Simulation summary

Within PET-OMat-S (machine-learned potential), CoAg2Al (space group R-3m) is found to have a ΔHf of 0.22 eV per atom.